Computed values

Within r2SCAN-D4//ωB97X-D3(BJ), a ligand-exchange intermediate for ZrF4(g) + Al(CH3)2Cl(g) → ZrClF3(g) + Al(CH3)2F(g) (spin multiplicity 1, containing both the breaking and the forming bonds) (remark: not checked against measurements) is found to have a ΔH(298 K) relative to separated reactants of -125.2 kJ mol⁻¹.

an intermediate of the gas-phase silylation RhCl(CO)2 + SiH4 → Rh(SiH3)(CO)2 + HCl (singlet, whose only reacting bonds are the old Rh-Cl and the new Rh-Si, off the path) was studied in PW6B95-D3(BJ)//ωB97X-D3(BJ) (remark: not checked against measurements), where its ΔH(298 K) relative to separated reactants equals -72.5 kJ mol⁻¹.

Within PW6B95-D3(BJ)//ωB97X-D3(BJ), the product complex of the gas-phase ligand exchange TaF5 + Zn(C2H5)2 → Ta(C2H5)F4 + Zn(C2H5)F (singlet) (remark: not checked against measurements) is found to have a ΔH(298 K) relative to separated reactants of -75.7 kJ mol⁻¹.

the reactant complex of the gas-phase protolysis Pt(CH3)2(cod) + HCl → Pt(CH3)(cod)Cl + CH4 (singlet; cod: 1,5-cyclooctadiene) was studied in PBE0-D3(BJ)//ωB97X-D3(BJ) (remark: not checked against measurements), where its ΔH(298 K) relative to separated reactants equals -31.9 kJ mol⁻¹.

the pre-reactive complex of the abstraction AlH(CH3)2 + CH3 → Al(CH3)2 + CH4 in the gas phase (spin-1/2 state) was studied in r2SCAN-D4//ωB97X-D3(BJ) (remark: not checked against measurements), where its ΔH(298 K) relative to separated reactants equals -29.9 kJ mol⁻¹.

Within r2SCAN-D4//ωB97X-D3(BJ), the pre-reactive complex of the abstraction MoO2F2 + SiH3 → MoO2F + SiH3F in the gas phase (spin-1/2 state) (remark: not checked against measurements) is found to have a ΔH(298 K) relative to separated reactants of -19.3 kJ mol⁻¹.

the product adduct in the gas-phase ligand-exchange reaction of RhCl(CO)2 with AlH3 to give RhH(CO)2 and AlH2Cl (calculated as a singlet) was studied in PW6B95-D3(BJ)//ωB97X-D3(BJ) (remark: not checked against measurements), where its ΔH(298 K) relative to separated reactants equals -280.2 kJ mol⁻¹.

an oxidative-addition intermediate for Pt(PF3)3(g) + H2(g) → PtH2(PF3)3(g) (spin multiplicity 1, containing both the breaking and the forming bonds) was studied in ωB97M-V//ωB97X-D3(BJ) (remark: not checked against measurements), where its ΔH(298 K) relative to separated reactants equals -6.4 kJ mol⁻¹.

the complex formed between MoO2Br2 and Si(NH2)3 in the gas phase before they react to yield MoO2Br and SiBr(NH2)3 (doublet; second reactant: a molecular model of a K centre, which is a threefold Si with an unpaired electron; surface modeled: silicon nitride) was studied in PBE0-D3(BJ)//ωB97X-D3(BJ) (remark: not checked against measurements), where its ΔH(298 K) relative to separated reactants equals -92.4 kJ mol⁻¹.

Within PW6B95-D3(BJ)//ωB97X-D3(BJ), the product complex of the gas-phase ligand exchange Ir(acac)(CO)2 + SiCl4 → IrCl(CO)2 + SiCl3OC(CH3)(CHC(CH3)(O)) (singlet; acac: acetylacetonate) (remark: not checked against measurements) is found to have a ΔH(298 K) relative to separated reactants of -21.4 kJ mol⁻¹.

Within PW6B95-D3(BJ)//ωB97X-D3(BJ), the entrance complex for the CrO2Cl + HCl abstraction channel of the gas-phase H + CrO2Cl2 reaction (spin-1/2 state) (remark: not checked against measurements) is found to have a ΔH(298 K) relative to separated reactants of -0.5 kJ mol⁻¹.

Within r2SCAN-D4//ωB97X-D3(BJ), the reactant complex of the gas-phase oxidative addition RhCp + HCl → RhHCpCl (on the triplet surface) (remark: not checked against measurements) is found to have a ΔH(298 K) relative to separated reactants of -64.1 kJ mol⁻¹.

an intermediate of the gas-phase reaction Hf(N(CH3)2)3Cp + HOSiH2OSiH2OH → Hf(OSiH2OSiH2OH)(N(CH3)2)3 + CpH (singlet, whose only reacting bonds are the old H-O and the new Hf-O and the new H-C, off the path; path: proton relay through the neighboring OH; second reactant: a molecular model of a pair of neighbouring silanols; surface modeled: silica) was studied in PW6B95-D3(BJ)//ωB97X-D3(BJ) (remark: not checked against measurements), where its ΔH(298 K) relative to separated reactants equals -71.6 kJ mol⁻¹.

Within PW6B95-D3(BJ)//ωB97X-D3(BJ), the reactant complex of the gas-phase reaction Hf(CH3O)(MeCp)2(CH3) + C6H5OH → Hf(OC6H5)(CH3O)(MeCp)(CH3) + MeCpH (singlet; second reactant: a molecular model of a phenolic hydroxyl; surface modeled: an oxidised carbon mask, or a resist; MeCpH: 1-methylcyclopentadiene) (remark: not checked against measurements) is found to have a ΔH(298 K) relative to separated reactants of -40.8 kJ mol⁻¹.

a ligand-exchange intermediate for NbCl5(g) + AlI3(g) → NbCl4I(g) + AlClI2(g) (spin multiplicity 1, containing both the breaking and the forming bonds) was studied in r2SCAN-D4//ωB97X-D3(BJ) (remark: not checked against measurements), where its ΔH(298 K) relative to separated reactants equals -73.4 kJ mol⁻¹.

the post-reaction complex in the gas-phase reaction of MoOF4 with SiH(NH2)3 to give MoH(O)F3 and SiF(NH2)3 (singlet; second reactant: a molecular model of a hydride on nitride; surface modeled: silicon nitride) was studied in PW6B95-D3(BJ)//ωB97X-D3(BJ) (remark: not checked against measurements), where its ΔH(298 K) relative to separated reactants equals -124.6 kJ mol⁻¹.